compound, symmetry, theory, result
lead bismuth oxide (Pb3Bi2O8), C2/m, DFT-HSE06, calculated band gap 2.34 eV
KSbBr4, C2/c, DFT-HSE06, calculated least direct gap 3.61 eV; calculated band gap with spin-orbit coupling 3.32 eV; calculated least direct gap with spin-orbit coupling 3.37 eV